Relaxed structures from a DFT study of Ti on Si's site at the Si core of the 90° Shockley partial in SiC (F-43m)

They can include metastable forms and reference structures, such as a clean host or a free molecule. Learned potentials proposed many of the starting structures, and made any amorphous part.

The defect in the dipole's cell (C288Si287Ti, charge -2), relaxed in r2SCAN:
576
Lattice="15.0888 -15.1411 0.0158 16.9147 15.1411 -0.0209 0 0 12.3218" pbc="T T T"
Si 17.459 -12.286 0.011
C 12.054 -10.417 0.011
Si 13.835 -9.777 0.01
C 8.442 -7.881 0.019
C 13.822 -7.885 0.007
Si 15.606 -7.252 0.006
C 15.644 -5.367 0.005
C 20.925 -5.381 0.006
Si 22.695 -4.784 0.022
Si 6.601 -4.696 0.014
Si 12.094 -4.711 0.004
Si 17.429 -4.732 0.003
C 22.751 -2.9 0.024
C 27.842 -2.918 0.007
C 6.52 -2.802 0.011
C 17.54 -2.846 0
Si 2.857 -2.2 0.006
Si 14.046 -2.199 -0.001
C 2.611 -0.31 0.03
C 14.312 -0.314 0
Si 0.808 0.321 0.003
Si 6.054 0.356 0.019
C 16.291 2.213 -0.003
C 27.266 2.157 0.006
Si 18.089 2.842 -0.006
Si 29.042 2.831 -0.006
Si 12.839 2.897 -0.001
C 18.161 4.736 0
C 23.551 4.684 0.029
C 12.873 4.765 0.005
Si 25.351 5.334 0.006
Si 14.638 5.375 0.002
Si 19.954 5.354 0.005
C 9.34 7.242 -0.004
C 14.637 7.255 0.005
C 19.969 7.255 0.003
Si 11.104 7.851 0.018
Si 16.402 7.885 0
Si 21.758 7.888 0.008
C 11.079 9.714 0.047
C 16.359 9.773 -0.005
C 21.729 9.791 -0.002
Si 12.825 10.353 0.005
Si 18.123 10.406 -0.008
Si 14.466 12.906 -0.018
Si 10.941 0.496 0.132
Si 23.541 2.758 0.065
Si 24.518 -2.323 0.171
C 25.057 -0.499 0.606
Si 8.847 0.519 1.155
C 26.591 -0.495 1.317
C 9.466 -2.733 1.4
C 13.051 -12.936 1.547
C 14.737 -10.408 1.549
C 20.033 -10.372 1.531
Si 16.505 -9.77 1.548
C 11.13 -7.889 1.547
C 16.49 -7.887 1.546
C 21.775 -7.883 1.537
Si 12.928 -7.251 1.549
Si 23.544 -7.293 1.55
Si 18.259 -7.249 1.543
C 12.967 -5.354 1.548
C 18.29 -5.37 1.543
Si 20.062 -4.75 1.546
Si 9.372 -4.659 1.52
Si 14.773 -4.728 1.545
C 20.149 -2.869 1.539
C 3.785 -2.821 1.543
C 14.887 -2.838 1.547
Si 16.7 -2.203 1.54
Si 11.361 -2.142 1.524
C 22.174 -0.38 1.49
C 16.948 -0.318 1.525
Si 18.766 0.312 1.497
Si 30.171 0.312 1.511
C 3.262 2.225 1.533
C 13.665 2.225 1.54
C 18.969 2.201 1.528
C 8.46 2.328 1.457
Si 15.442 2.849 1.539
Si 20.797 2.805 1.533
Si 4.987 2.898 1.516
Si 10.217 2.953 1.523
C 15.504 4.739 1.542
C 20.851 4.711 1.543
C 26.244 4.666 1.54
C 10.226 4.8 1.536
Si 6.698 5.402 1.506
Si 11.998 5.382 1.544
Si 17.282 5.366 1.54
C 17.291 7.258 1.541
Si 13.75 7.872 1.547
Si 19.07 7.886 1.541
C 13.711 9.749 1.548
C 19.031 9.782 1.535
Si 15.46 10.393 1.536
Si 20.809 10.422 1.535
C 15.364 12.279 1.523
Si 17.101 12.928 1.522
C 16.884 14.82 1.518
Si 14.813 -12.295 1.55
Si 11.13 -9.803 1.551
Si 7.544 -7.229 1.56
C 23.54 -5.446 1.559
C 7.546 -5.294 1.553
Si 25.288 -4.838 1.625
Si 21.92 -2.269 1.554
Si 26.961 -2.33 1.555
Si 5.563 -2.166 1.57
C 5.327 -0.268 1.61
C 11.788 -0.287 1.584
Si 3.477 0.339 1.563
Si 13.53 0.332 1.557
Si 26.266 2.73 1.553
Si 22.656 5.33 1.569
C 11.99 7.245 1.556
C 22.667 7.252 1.551
C 25.261 -2.995 1.715
C 24.384 2.109 1.657
Si 23.918 0.234 1.868
C 9.193 -0.176 2.885
Ti 8.517 -2.063 3.026
C 29.277 -0.338 3.011
Si 21.339 0.271 3.019
Si 27.399 0.265 2.964
Si 7.587 2.945 3.008
C 7.583 4.8 3.04
C 15.714 -12.928 3.089
Si 17.465 -12.287 3.092
C 12.05 -10.424 3.089
C 17.395 -10.405 3.087
Si 13.833 -9.78 3.088
Si 19.15 -9.761 3.08
C 8.443 -7.883 3.097
C 13.822 -7.889 3.087
C 19.13 -7.89 3.082
Si 15.605 -7.255 3.085
Si 20.893 -7.272 3.079
Si 10.24 -7.231 3.086
C 15.644 -5.368 3.084
C 20.901 -5.416 3.085
C 10.264 -5.308 3.074
Si 22.665 -4.844 3.092
Si 6.618 -4.651 3.097
Si 12.086 -4.703 3.087
Si 17.429 -4.732 3.083
C 22.674 -3.018 3.089
C 27.845 -2.905 3.102
C 12.178 -2.804 3.095
C 17.538 -2.849 3.08
C 6.477 -2.737 3.1
Si 2.851 -2.204 3.09
Si 14.038 -2.191 3.091
Si 19.323 -2.221 3.077
C 2.619 -0.31 3.088
C 14.316 -0.31 3.111
C 19.552 -0.334 3.056
Si 0.82 0.322 3.071
Si 16.118 0.32 3.086
Si 10.932 0.389 3.088
C 16.297 2.212 3.078
C 21.663 2.159 3.096
C 27.242 2.162 3.065
C 5.833 2.337 3.067
C 11.049 2.269 3.059
Si 18.095 2.839 3.074
Si 29.03 2.82 3.061
Si 12.817 2.868 3.076
C 12.86 4.746 3.083
C 18.164 4.734 3.078
C 23.549 4.683 3.129
Si 25.351 5.33 3.087
Si 9.346 5.399 3.072
Si 14.63 5.365 3.082
Si 19.959 5.353 3.083
C 14.632 7.247 3.085
C 9.338 7.252 3.082
C 19.971 7.256 3.081
Si 11.108 7.846 3.102
Si 16.398 7.88 3.081
Si 21.761 7.892 3.086
C 11.088 9.699 3.129
C 16.355 9.769 3.077
C 21.738 9.803 3.077
Si 12.824 10.356 3.094
Si 18.118 10.402 3.074
C 18.012 12.293 3.065
Si 14.46 12.915 3.056
Si 6.019 0.479 3.211
Si 23.531 2.76 3.186
Si 24.353 -2.347 3.268
C 23.848 -0.515 3.731
Si 8.138 0.507 4.246
C 22.308 -0.501 4.405
C 26.734 -0.382 4.548
C 8.445 2.323 4.545
C 13.037 -12.94 4.623
Si 14.807 -12.3 4.628
C 14.734 -10.411 4.629
C 20.032 -10.369 4.628
Si 11.148 -9.78 4.631
Si 16.503 -9.773 4.627
C 11.139 -7.877 4.625
C 16.487 -7.89 4.626
C 21.777 -7.882 4.62
Si 18.255 -7.253 4.623
Si 23.545 -7.283 4.637
Si 7.543 -7.231 4.639
Si 12.933 -7.247 4.625
C 12.972 -5.354 4.623
C 18.285 -5.377 4.624
C 23.542 -5.429 4.645
C 7.546 -5.301 4.632
Si 20.056 -4.763 4.623
Si 9.372 -4.67 4.623
Si 14.776 -4.728 4.626
C 20.135 -2.892 4.621
C 3.767 -2.84 4.639
C 14.893 -2.844 4.625
Si 21.902 -2.326 4.612
Si 26.956 -2.273 4.632
Si 5.528 -2.169 4.63
Si 16.702 -2.204 4.621
C 16.95 -0.319 4.622
Si 3.419 0.331 4.645
Si 13.462 0.34 4.648
Si 18.747 0.315 4.604
Si 30.15 0.309 4.571
C 3.256 2.226 4.621
C 13.653 2.225 4.621
C 18.958 2.206 4.617
Si 15.439 2.845 4.618
Si 20.778 2.82 4.622
Si 26.336 2.808 4.638
Si 4.984 2.903 4.617
Si 10.209 2.903 4.596
C 15.501 4.736 4.622
C 20.844 4.721 4.627
C 26.279 4.711 4.622
C 10.219 4.769 4.609
Si 22.648 5.34 4.649
Si 6.7 5.399 4.592
Si 11.991 5.37 4.626
Si 17.281 5.362 4.62
C 11.988 7.236 4.638
C 17.289 7.254 4.62
C 22.664 7.257 4.631
Si 13.749 7.865 4.627
Si 19.068 7.881 4.62
C 13.713 9.74 4.628
C 19.027 9.775 4.615
Si 15.459 10.394 4.616
Si 20.802 10.413 4.617
C 15.363 12.285 4.603
Si 17.102 12.929 4.604
C 16.886 14.823 4.585
Si 25.297 -4.827 4.684
C 25.276 -2.975 4.74
C 9.458 -2.756 4.674
Si 11.319 -2.149 4.654
C 5.163 -0.291 4.679
C 11.603 -0.261 4.694
C 24.557 2.141 4.742
Si 24.986 0.26 4.954
C 7.834 -0.285 5.96
Si 21.513 0.261 6.05
Si 8.322 -2.144 6.104
C 19.641 -0.337 6.103
C 29.359 -0.34 6.127
Si 27.565 0.264 6.082
C 21.694 2.159 6.138
C 5.878 2.251 6.143
Si 7.593 2.931 6.101
C 7.581 4.787 6.126
Si 9.348 5.386 6.148
Si 14.466 12.906 6.144
C 15.709 -12.928 6.17
Si 17.459 -12.286 6.171
C 12.054 -10.417 6.172
C 17.395 -10.4 6.168
Si 13.835 -9.777 6.17
Si 19.148 -9.744 6.161
C 8.442 -7.883 6.179
C 13.821 -7.885 6.168
C 19.136 -7.872 6.163
Si 15.606 -7.253 6.167
Si 20.903 -7.253 6.161
Si 10.241 -7.245 6.167
C 15.644 -5.367 6.167
C 20.925 -5.381 6.166
C 10.273 -5.338 6.156
Si 22.695 -4.785 6.183
Si 6.6 -4.698 6.173
Si 12.094 -4.713 6.164
Si 17.429 -4.732 6.164
C 22.751 -2.9 6.185
C 27.842 -2.918 6.169
C 6.517 -2.806 6.166
C 12.212 -2.823 6.165
C 17.54 -2.846 6.162
Si 2.857 -2.201 6.179
Si 14.045 -2.199 6.166
Si 19.334 -2.218 6.153
C 2.613 -0.31 6.193
C 14.31 -0.315 6.167
Si 0.809 0.321 6.165
Si 16.107 0.323 6.154
Si 6.056 0.354 6.173
C 16.291 2.212 6.16
C 27.266 2.157 6.167
C 11.08 2.344 6.153
Si 18.089 2.842 6.156
Si 23.541 2.757 6.226
Si 29.042 2.83 6.155
Si 12.837 2.895 6.161
C 18.16 4.735 6.162
C 23.551 4.683 6.19
C 12.872 4.764 6.166
Si 25.351 5.333 6.167
Si 14.637 5.374 6.163
Si 19.954 5.353 6.166
C 9.339 7.241 6.158
C 14.637 7.254 6.167
C 19.968 7.254 6.163
Si 11.104 7.85 6.18
Si 16.401 7.884 6.161
Si 21.758 7.887 6.168
C 11.079 9.713 6.208
C 16.359 9.773 6.158
C 21.728 9.79 6.158
Si 12.824 10.353 6.167
Si 18.122 10.406 6.156
C 18.016 12.297 6.152
Si 24.518 -2.323 6.332
Si 10.931 0.495 6.297
C 25.057 -0.499 6.767
Si 8.829 0.5 7.325
C 26.591 -0.495 7.477
C 9.41 -2.739 7.617
C 8.456 2.315 7.624
C 13.051 -12.936 7.708
Si 14.813 -12.295 7.711
C 14.738 -10.408 7.71
C 20.032 -10.37 7.69
Si 11.13 -9.803 7.713
Si 16.505 -9.77 7.708
C 11.13 -7.891 7.71
C 16.49 -7.887 7.706
C 21.775 -7.883 7.698
Si 12.928 -7.252 7.711
Si 23.544 -7.293 7.711
Si 7.545 -7.231 7.72
Si 18.259 -7.249 7.704
C 12.967 -5.355 7.709
C 18.29 -5.371 7.704
C 23.539 -5.446 7.72
C 7.549 -5.299 7.71
Si 20.062 -4.75 7.706
Si 9.369 -4.666 7.673
Si 14.773 -4.729 7.707
C 20.149 -2.869 7.7
C 3.819 -2.814 7.718
C 14.887 -2.84 7.71
Si 21.92 -2.269 7.715
Si 26.961 -2.33 7.716
Si 11.347 -2.153 7.686
Si 16.7 -2.204 7.702
Si 5.608 -2.148 7.73
C 22.174 -0.381 7.651
C 16.948 -0.319 7.688
Si 3.482 0.341 7.724
Si 13.517 0.326 7.721
Si 18.766 0.312 7.659
Si 30.171 0.312 7.673
C 3.262 2.227 7.693
C 13.658 2.22 7.702
C 18.969 2.202 7.69
Si 26.266 2.729 7.714
Si 15.437 2.847 7.701
Si 20.797 2.806 7.694
Si 4.986 2.901 7.676
Si 10.21 2.944 7.685
C 15.502 4.737 7.703
C 20.852 4.712 7.704
C 26.244 4.666 7.701
C 10.223 4.794 7.698
Si 22.656 5.33 7.73
Si 6.698 5.401 7.667
Si 11.995 5.378 7.705
Si 17.282 5.366 7.702
C 11.989 7.242 7.717
C 17.293 7.26 7.702
C 22.668 7.253 7.711
Si 13.749 7.87 7.708
Si 19.073 7.889 7.702
C 13.711 9.748 7.71
C 19.039 9.787 7.697
Si 15.46 10.393 7.698
Si 20.82 10.429 7.697
C 15.364 12.279 7.687
Si 17.101 12.928 7.687
C 16.885 14.821 7.68
Si 25.288 -4.838 7.786
C 5.339 -0.259 7.772
C 11.769 -0.298 7.751
C 24.384 2.109 7.818
C 25.26 -2.995 7.876
Si 23.918 0.234 8.029
C 9.102 -0.278 9.055
Si 27.399 0.265 9.124
C 15.715 -12.927 9.25
C 17.396 -10.404 9.247
Si 13.833 -9.781 9.249
Si 19.15 -9.76 9.241
C 13.822 -7.89 9.248
C 19.13 -7.889 9.243
Si 15.605 -7.255 9.246
Si 20.892 -7.272 9.24
Si 10.238 -7.23 9.247
C 15.645 -5.369 9.246
C 20.901 -5.416 9.245
C 10.259 -5.306 9.235
Si 12.082 -4.706 9.248
Si 17.429 -4.733 9.244
C 17.539 -2.85 9.241
Si 19.324 -2.221 9.238
Si 8.604 -2.108 9.183
C 2.623 -0.308 9.248
C 19.552 -0.334 9.217
C 29.276 -0.337 9.172
Si 0.822 0.322 9.231
Si 16.116 0.32 9.246
Si 21.34 0.271 9.18
C 11.023 2.239 9.22
C 16.296 2.212 9.239
C 27.242 2.162 9.226
C 5.827 2.348 9.228
Si 18.094 2.84 9.234
Si 29.03 2.82 9.222
Si 7.584 2.945 9.172
Si 12.802 2.851 9.236
C 12.853 4.735 9.244
C 18.166 4.737 9.239
C 7.582 4.8 9.201
Si 25.351 5.329 9.248
Si 9.346 5.398 9.233
Si 14.626 5.36 9.243
Si 19.962 5.358 9.244
C 14.631 7.244 9.246
C 9.338 7.252 9.243
C 19.979 7.266 9.241
Si 16.399 7.88 9.242
Si 21.772 7.904 9.247
C 16.358 9.77 9.238
C 21.762 9.829 9.237
Si 18.123 10.405 9.235
C 18.021 12.296 9.226
Si 14.459 12.915 9.217
Si 17.466 -12.287 9.253
C 12.05 -10.424 9.251
C 8.442 -7.884 9.258
Si 22.664 -4.843 9.253
Si 6.654 -4.639 9.256
C 22.674 -3.018 9.25
C 27.843 -2.905 9.263
C 12.169 -2.808 9.257
C 6.643 -2.671 9.254
Si 2.864 -2.2 9.25
Si 14.033 -2.193 9.251
C 14.311 -0.312 9.271
Si 10.881 0.347 9.251
C 21.663 2.159 9.257
Si 23.531 2.76 9.347
C 23.549 4.683 9.29
Si 11.107 7.845 9.263
C 11.088 9.698 9.29
Si 12.823 10.356 9.255
Si 24.353 -2.347 9.429
Si 6.019 0.497 9.376
C 23.848 -0.515 9.892
Si 8.115 0.509 10.41
C 22.308 -0.501 10.566
C 26.734 -0.382 10.709
Si 30.15 0.309 10.731
C 8.444 2.321 10.707
C 16.886 14.823 10.744
C 13.037 -12.94 10.783
Si 14.807 -12.3 10.789
C 14.734 -10.411 10.79
C 20.031 -10.366 10.791
Si 11.148 -9.78 10.792
Si 16.503 -9.773 10.788
C 11.139 -7.876 10.786
C 16.487 -7.89 10.787
C 21.776 -7.88 10.781
Si 18.256 -7.253 10.784
Si 23.545 -7.282 10.798
Si 7.545 -7.231 10.8
Si 12.933 -7.247 10.786
C 12.971 -5.354 10.784
C 18.285 -5.377 10.785
C 23.541 -5.428 10.805
C 7.549 -5.301 10.796
Si 20.056 -4.763 10.783
Si 25.297 -4.827 10.845
Si 9.366 -4.666 10.785
Si 14.775 -4.729 10.786
C 20.135 -2.892 10.782
C 3.802 -2.832 10.785
C 14.893 -2.845 10.783
C 9.403 -2.737 10.776
Si 21.902 -2.326 10.773
Si 26.955 -2.273 10.793
Si 11.306 -2.155 10.814
Si 16.702 -2.204 10.78
Si 5.573 -2.148 10.79
C 5.165 -0.284 10.843
C 16.951 -0.319 10.781
Si 3.42 0.333 10.808
Si 13.455 0.337 10.805
Si 18.748 0.316 10.764
C 3.256 2.227 10.783
C 13.648 2.222 10.78
C 18.958 2.207 10.777
Si 15.436 2.844 10.777
Si 20.779 2.821 10.782
Si 26.336 2.808 10.799
Si 4.982 2.907 10.78
Si 10.203 2.9 10.758
C 15.501 4.735 10.782
C 20.845 4.723 10.788
C 26.279 4.711 10.784
C 10.219 4.767 10.769
Si 22.649 5.342 10.809
Si 6.699 5.401 10.752
Si 11.99 5.368 10.786
Si 17.282 5.363 10.78
C 11.988 7.235 10.799
C 17.292 7.256 10.781
C 22.666 7.26 10.792
Si 13.749 7.864 10.787
Si 19.072 7.885 10.781
C 13.714 9.74 10.788
C 19.036 9.781 10.775
Si 15.459 10.394 10.776
Si 20.815 10.42 10.776
C 15.363 12.285 10.762
Si 17.102 12.93 10.761
C 25.275 -2.975 10.901
C 11.59 -0.27 10.851
C 24.557 2.141 10.903
Si 24.986 0.26 11.115
C 7.833 -0.278 12.128
Si 8.322 -2.133 12.246
Si 21.513 0.261 12.211
Si 27.565 0.264 12.243
C 15.708 -12.928 12.331
C 17.395 -10.4 12.329
Si 19.148 -9.744 12.324
C 19.136 -7.872 12.325
Si 20.903 -7.253 12.322
Si 10.24 -7.242 12.327
C 10.271 -5.33 12.315
C 12.212 -2.821 12.32
Si 19.334 -2.218 12.313
C 19.641 -0.337 12.263
C 29.359 -0.34 12.287
Si 16.108 0.323 12.311
C 21.694 2.16 12.299
C 5.879 2.253 12.306
C 11.083 2.347 12.312
Si 7.593 2.936 12.258
C 7.58 4.792 12.286
Si 9.348 5.388 12.307
C 18.016 12.296 12.302
